DFT results

Formula & Symmetry & Theory & Elastic constant C$_{11}$ [GPa] & Elastic constant C$_{12}$ [GPa] & Elastic constant C$_{13}$ [GPa] & Elastic constant C$_{33}$ [GPa] & Elastic constant C$_{44}$ [GPa] \\
\hline
Ti$_2$NbB$_6$ & P6/mmm & r2SCAN meta-GGA & 656 & 87.5 & 131 & 470 & 261 \\